Simulation summary

[harmonic transition-state theory on optB88-vdW//rev-vdW-DF2] reaction Ru(acac)* + O* → Ru* + CH3C(O)2CHC(CH3)O* on Ru(0001), acac: acetylacetonate (remark: the same calculation in rev-vdW-DF2 missed its lab check on barriers; the saddle is only one stage's, and another may be higher; DFT didn't follow the whole path): log10 of the forward rate constant in site⁻¹ s⁻¹ at 200 °C and unit coverages = -7.2, log10 of the forward rate constant in site⁻¹ s⁻¹ at 300 °C and unit coverages = -4.0, log10 of the forward rate constant in site⁻¹ s⁻¹ at 400 °C and unit coverages = -1.8, log10 of the reverse reaction rate per site in s⁻¹ at unit coverages and 300 °C = 7.3